Crystal, Symmetry, System, Functional, Remark, Surface energy [J/m²]
AuS₂Br(110) surface, "C222₁, #20", -, r2SCAN+rVV10, -, 0.30
Nb₂GeC MAX phase(101̄0) surface, -, -, DFT-r2SCAN, -, 1.91
SnAgY(101̄3) surface, "P6₃mc, #186", -, r2SCAN+rVV10, -, 1.35
ZrPt₇Ba₈Te₈O₄₈(112̄0) surface, "P312, #149", -, DFT-r2SCAN, -, 1.75
Sc₄C₃(332) surface, "I4̄3d, #220", -, DFT-r2SCAN, may be polar, 2.10
CdYCaNaF₈(111) surface, "Pmmm, #47", -, DFT-r2SCAN, -, 0.47
Cr₄Al₃PdMg₄S₁₆(010) surface, "P2/m, #10", -, DFT-r2SCAN, -, 0.89
Ti₅Si₃C(213̄1) surface, "P6₃/mcm, #193", -, DFT-r2SCAN, -, 2.43
SnCdCu₂Te₂Se₂(311̄) surface, "C2, #5", -, r2SCAN+rVV10, may be polar, 0.51
Ba7Sr5Mo4N16, P21, (011) surface, DFT-r2SCAN, -, 0.88
HgAg₂SiSe₄(103) surface, "I4̄2m, #121", -, r2SCAN+rVV10, -, 0.43
Pd₁₅OsLa₁₆Sb₃₂(101) surface, "I4̄2m, #121", -, r2SCAN+rVV10, -, 1.02